We ran r2SCAN+rVV10 on one K atom on a free-standing h-BN sheet, one layer thick, with a 21.8° grain boundary built from 5-7 dislocation cores with N-N bonds (adsorbed from above) (remark: this method missed its lab check) and found that its z coordinate relative to the sheet's mid-plane is 3.07 Å. We ran r2SCAN+rVV10 on one Ne atom on free-standing monolayer h-BN with a ten-atom hole (two fused rings) whose 8 rim atoms each carry one H (permeation TS, relaxed defect asymmetric about the sheet plane, one side designated upper) and found that its height above the sheet's mid-plane is 0.02 Å, its in-plane offset d∥ relative to the defect center is 0.25 Å, its Ne Bader charge is -0.02 e, its shortest guest–sheet Ne–H distance is 2.22 Å, its in-plane dilation Δr of the opening, as the mean displacement of the closest atoms away from the guest is 0.04 Å and its displacement of the most displaced sheet atom is 0.62 Å. When one Zr atom on free-standing monolayer 1T-PtSe2 with one Se vacancy in the upper face (at the transition state for passing through) is calculated with r2SCAN+rVV10, the z coordinate relative to the sheet's mid-plane is -2.21 Å, the Bader charge on the Zr atom is 1.71 e, the shortest zirconium–selenium distance is 2.45 Å, the shortest zirconium–platinum distance is 2.94 Å and the energy penalty for distorting the sheet is 1.78 eV. When single Ti atom on suspended single-layer 1H-TaS2 with one V_S in the top face (adsorption site on approach from below) is calculated with rev-vdW-DF2 (remark: the same calculation in r2SCAN+rVV10 missed its lab check), the z coordinate relative to the sheet's mid-plane is -2.25 Å. When single Ti atom on suspended single-layer 1H-MoS2 with one V_S in the top face (saddle-point geometry for through-sheet diffusion) is calculated with r2SCAN+rVV10 (remark: the top is a crossing of two electronic states), the z coordinate relative to the sheet's mid-plane is 0.53 Å, the Bader charge on the Ti atom is 1.35 e, the Hirshfeld atomic spin moment, Ti is 0.48 μ_B, the M_tot is 2 μ_B, the shortest titanium–sulfur distance is 2.26 Å and the shortest titanium–molybdenum distance is 2.41 Å. We ran r2SCAN+rVV10 on single Li atom on suspended single-layer 1H-MoS2 with one V_S in the top face (adsorbed from above) (remark: this method missed its lab check) and found that its z coordinate relative to the sheet's mid-plane is 2.42 Å. When single Mn atom on suspended single-layer 1H-TaS2 with one V_S in the top face (adsorbed from above) is calculated with rev-vdW-DF2 (remark: the same calculation in r2SCAN+rVV10 missed its lab check), the z coordinate relative to the sheet's mid-plane is 2.03 Å. We ran r2SCAN+rVV10 on V/1T-PtSe2 monolayer with one upper-face Se monovacancy (one V atom, no substrate) (adsorption site on approach from below) (remark: this method missed its lab check) and found that its z coordinate relative to the sheet's mid-plane is -2.70 Å. When Sb single atom on defective free-standing 1H-WSe2 monolayer with a four-atom vacancy (1 W + 3 neighbouring Se) cut from the upper side (saddle-point geometry for through-sheet diffusion) is calculated with r2SCAN+rVV10, the z coordinate relative to the sheet's mid-plane is -1.14 Å, the Bader charge on the Sb atom is 0.38 e, the Hirshfeld atomic spin moment, Sb is 0.06 μ_B, the M_tot is 1 μ_B, the shortest antimony–tungsten distance is 2.63 Å and the shortest antimony–selenium distance is 2.66 Å. We ran r2SCAN+rVV10 on one Li atom on a free-standing h-BN sheet, one layer thick, with a 21.8° grain boundary built from 5-7 dislocation cores with B-B bonds (adsorbed from above) (remark: this method missed its lab check) and found that its z coordinate relative to the sheet's mid-plane is 1.97 Å. We ran r2SCAN+rVV10 on single W atom on suspended single-layer GaSe with one V_Se in the top face (saddle-point geometry for through-sheet diffusion) and found that its z coordinate relative to the sheet's mid-plane is -3.72 Å, its Bader charge on the W atom is 0.81 e, its Hirshfeld atomic spin moment, W is 3.46 μ_B, its M_tot is 4 μ_B, its shortest tungsten–selenium distance is 2.40 Å and its energy penalty for distorting the sheet is 2.88 eV. We ran r2SCAN+rVV10 on one Ta atom on free-standing monolayer GaS with one S vacancy in the upper face (at the transition state for passing through) (remark: the top is a crossing of two electronic states) and found that its z coordinate relative to the sheet's mid-plane is -3.93 Å, its Bader charge on the Ta atom is 0.93 e, its Hirshfeld atomic spin moment, Ta is 2.86 μ_B, its M_tot is 3 μ_B, its shortest tantalum–sulfur distance is 2.49 Å and its shortest tantalum–gallium distance is 2.79 Å.